crystal & symmetry & functional & net magnetic moment μ [μB per atom] \\
\hline
orthorhombic Sr₂Cu₅Al₅ & #65 & r²SCAN & 0.00 \\